| crystal | system | method | remark | result |
|---|---|---|---|---|
| dissociation of [Ce(C$_{2}$O$_{4}$)(H$_{2}$O)$_{6}$]⁺ into [Ce(C$_{2}$O$_{4}$)(OH)(H$_{2}$O)$_{4}$], H$_{2}$O and H⁺ in water | ligand, in any protonation state: oxalate | ωB97M-V/SMD//B3LYP-D4 with 12 explicit outer waters | this method missed its lab check; the method's mean absolute error on like measurements is 1.6 log units | pK_a at 25 °C 8.3; standard Gibbs free energy of reaction at 25 °C 47.7 kJ mol⁻¹ |
| the aqueous equilibrium [Zn(C6H5O2)(H2O)4]⁺ ⇌ [Zn(C6H4O2)(H2O)4] + H⁺ | ligand, in any protonation state: catecholate | ωB97M-V/SMD//B3LYP-D4 with 12 explicit outer waters | this method missed its lab check; the method's mean absolute error on like measurements is 1.6 log units | pK_a at 25 °C 7.9; standard Gibbs free energy of reaction at 25 °C 44.8 kJ mol⁻¹ |
| loss of H⁺ and 2 H$_{2}$O from [CoF$_{2}$(H$_{2}$O)$_{4}$] to form [CoF$_{2}$(OH)(H$_{2}$O)]⁻ in water | - | ωB97M-V/SMD//B3LYP-D4 with no outer waters and a literature proton hydration energy | this method missed its lab check; the method's mean absolute error on like measurements is 4.1 log units | pK_a at 25 °C 8.8; standard Gibbs free energy of reaction at 25 °C 50.0 kJ mol⁻¹ |
| dissociation of aqueous [NbOF$_{3}$(H$_{2}$O)$_{2}$] into H⁺ and [NbOF$_{3}$(OH)(H$_{2}$O)]⁻ | - | ωB97M-V/SMD//B3LYP-D4 with 12 explicit outer waters plus a DLPNO-CCSD(T) correction found without them | the same calculation in ωB97M-V/SMD missed its lab check; the method's mean absolute error on like measurements is 1.9 log units | pK_a at 25 °C 3.9 |
| dissociation of C$_{4}$H$_{6}$O$_{6}$ into H⁺ and C$_{4}$H$_{5}$O$_{6}$⁻ in aqueous solution | ligand, in any protonation state: L-tartrate | ωB97M-V/SMD//B3LYP-D4 with 12 explicit outer waters | the method's mean absolute error on like measurements is 1.1 log units | pK_a at 25 °C 1.2; standard Gibbs free energy of reaction at 25 °C 6.6 kJ mol⁻¹ |
| loss of H⁺ and 2 H$_{2}$O from [VO(O$_{2}$)(OH)(H$_{2}$O)$_{3}$] to form [VO(O$_{2}$)(OH)$_{2}$]⁻ in water | ligand, in any protonation state: peroxide | r²SCAN-D4/SMD//B3LYP-D4 with no outer waters and a literature proton hydration energy | the same calculation in ωB97M-V/SMD missed its lab check; the method's mean absolute error on like measurements is 4.0 log units | pK_a at 25 °C -5.7 |
| the aqueous equilibrium [Ru(C2H7O7P2)(H2O)5]²⁺ ⇌ [Ru(C2H6O7P2)(H2O)4]⁺ + H2O + H⁺ | ligand, in any protonation state: 1-hydroxyethane-1,1-diphosphonate | ωB97M-V/C-PCM//B3LYP-D4 with no outer waters and a literature proton hydration energy | the same calculation in ωB97M-V/SMD missed its lab check | pK_a at 25 °C -12.3 |
| dissociation of aqueous [Cu(C$_{4}$H$_{4}$O$_{6}$)(H$_{2}$O)$_{3}$] into H⁺ and [Cu(C$_{4}$H$_{3}$O$_{6}$)(H$_{2}$O)$_{3}$]⁻ | ligand, in any protonation state: L-tartrate | ωB97M-V/SMD//B3LYP-D4 with no outer waters and a literature proton hydration energy | this method missed its lab check; the method's mean absolute error on like measurements is 4.1 log units | pK_a at 25 °C 7.5; standard Gibbs free energy of reaction at 25 °C 42.9 kJ mol⁻¹ |
| reaction [Sn(OH)$_{2}$(H$_{2}$O)$_{4}$]²⁺ ⇌ [Sn(OH)$_{3}$(H$_{2}$O)$_{3}$]⁺ + H⁺ in aqueous solution | - | ωB97M-V/SMD//B3LYP-D4 with 12 explicit outer waters plus a DLPNO-CCSD(T) correction found without them | the same calculation in ωB97M-V/SMD missed its lab check; the method's mean absolute error on like measurements is 1.9 log units; a structure keeps a stray imaginary mode | pK_a at 25 °C 0.0 |
| loss of H⁺ from the monoanion C$_{3}$H$_{3}$O$_{4}$⁻ to form the dianion C$_{3}$H$_{2}$O$_{4}$²⁻ in water | ligand, in any protonation state: malonate | r²SCAN-D4/SMD//B3LYP-D4 with 12 explicit outer waters | the method's mean absolute error on like measurements is 2.0 log units; a structure keeps a stray imaginary mode | pK_a at 25 °C 4.1 |
| solution-phase equilibrium [YF$_{4}$(H$_{2}$O)$_{3}$]⁻ ⇄ [YF$_{4}$(OH)(H$_{2}$O)$_{2}$]²⁻ + H⁺ (solvent: water) | - | ωB97M-V/SMD//B3LYP-D4 with no outer waters and a literature proton hydration energy | this method missed its lab check; the method's mean absolute error on like measurements is 4.1 log units | pK_a at 25 °C 14.6; standard Gibbs free energy of reaction at 25 °C 83.2 kJ mol⁻¹ |
| solution-phase equilibrium [SiF$_{4}$(OH)(H$_{2}$O)]⁻ ⇄ [SiF$_{4}$(OH)$_{2}$]²⁻ + H⁺ (solvent: water) | - | r²SCAN-D4/SMD//B3LYP-D4 with 12 explicit outer waters | the same calculation in ωB97M-V/SMD missed its lab check; the method's mean absolute error on like measurements is 2.6 log units | pK_a at 25 °C 8.2 |
| solution-phase equilibrium [ZnCl$_{3}$(H$_{2}$O)]⁻ ⇄ [ZnCl$_{3}$(OH)]²⁻ + H⁺ (solvent: water) | - | ωB97M-V/C-PCM//B3LYP-D4 with no outer waters and a literature proton hydration energy | the same calculation in ωB97M-V/SMD missed its lab check | pK_a at 25 °C 10.8 |
| dissociation of aqueous [TiF$_{3}$(OH)(H$_{2}$O)$_{2}$] into [TiF$_{3}$(OH)$_{2}$]⁻, H⁺ and H$_{2}$O | - | r²SCAN-D4/SMD//B3LYP-D4 with 12 explicit outer waters | the same calculation in ωB97M-V/SMD missed its lab check; the method's mean absolute error on like measurements is 2.6 log units | pK_a at 25 °C 3.7 |
| aqueous equilibrium [Sn(H2O)6]⁴⁺ ⇌ [Sn(OH)(H2O)5]³⁺ + H⁺ | - | ωB97M-V/SMD//B3LYP-D4 with no outer waters and a literature proton hydration energy | this method missed its lab check; the method's mean absolute error on like measurements is 4.1 log units | pK_a at 25 °C -17.9; standard Gibbs free energy of reaction at 25 °C -102.2 kJ mol⁻¹ |
| dissociation of aqueous [VOF$_{3}$(HF)(H$_{2}$O)] into H⁺ and [VOF$_{4}$(H$_{2}$O)]⁻ | - | ωB97M-V/SMD//B3LYP-D4 with no outer waters and a literature proton hydration energy | this method missed its lab check; the method's mean absolute error on like measurements is 4.1 log units | pK_a at 25 °C -11.0; standard Gibbs free energy of reaction at 25 °C -62.7 kJ mol⁻¹ |